Calculated properties

Calculations on BaAl2ZrO6 (P4/mmm) with MACE-MPA-0 (machine-learned potential) yield a formation energy per atom of -2.96 eV/atom. With DFT (LDA), we obtain for monoclinic WSnS4 (P2/m) (remark: doubtful: it includes the strain energy of another functional's geometry) a formation energy per atom of -0.55 eV/atom. Calculations on orthorhombic RuSiS4 (Cmmm) with DFT-PBEsol yield a formation energy per atom of -0.35 eV/atom. With DFT (LDA), we obtain for hexagonal K3Cl2Br (P-6m2) (ordering with P-6m2 symmetry, 19% of pairs unlike) (remark: doubtful: it includes the strain energy of another functional's geometry) a formation energy per atom of -2.17 eV/atom. With DFT-PBEsol, we obtain for hexagonal TlCuO2 (P63/mmc) a formation energy per atom of -0.61 eV/atom. Calculations on monoclinic ordered Mg0.375Cd0.625Te (Pm) with DFT (LDA) yield a formation energy per atom of -0.50 eV/atom. Calculations on Al5N3As2 (I-4m2) with DFT-PBEsol yield a formation energy per atom of -0.75 eV/atom. Calculations on monoclinic Ag3LiPt2H4 (C2) with DFT-PBEsol yield a formation energy per atom of -0.06 eV/atom. Calculations on PbZnS2 (P3m1) with MACE-MPA-0 (machine-learned potential) (remark: doubtful: it includes the strain energy of another functional's geometry) yield a formation energy per atom of -0.52 eV/atom. Calculations on tetragonal Bi3Sr2Rb5 (I4/mmm) with r2SCAN+rVV10 (remark: doubtful: it includes the strain energy of another functional's geometry) yield a formation energy per atom of -0.68 eV/atom. Calculations on monoclinic Al3Cu (C2/m) with DFT-r2SCAN yield a formation energy per atom of -0.05 eV/atom. Calculations on hexagonal WAsBr (P-6m2) with optB86b-vdW yield a formation energy per atom of 0.03 eV/atom. With DFT (LDA), we obtain for BaSrOS (R3m) (remark: doubtful: it includes the strain energy of another functional's geometry) a formation energy per atom of -2.46 eV/atom. Calculations on hexagonal AgCo (P-6m2) with DFT-PBE yield a formation energy per atom of 0.44 eV/atom. With PBE+D3(BJ), we obtain for trigonal VReS2Se2 (P3m1) a formation energy per atom of -0.57 eV/atom. Calculations on trigonal AlCuIr (P3m1) with DFT-PBEsol yield a formation energy per atom of -0.21 eV/atom.